DFT results

We ran r2SCAN on BBe₄N (#141) and found that its E_form is -0.34 eV per atom.
When Li₂O₆TeTi (#146) is calculated with r2SCAN, the r2SCAN high-frequency relative permittivity is 4.72.
We ran r2SCAN on Rb2W4O13 (P1) and found that its ion-clamped dielectric constant is 4.37, its lowest Γ-point optical vibrational wavenumber is 36 1/cm, its highest zone-centre vibrational frequency including the LO shift is 994 1/cm and its average frequency ω_avg of the polar lattice vibrations is 92 1/cm.
When As₄In₂Mg₃ (#111) is calculated with rev-vdW-DF2, the density ρ is 4.22 g cm⁻³ and the DOS at the Fermi level is 0.043 per eV per atom.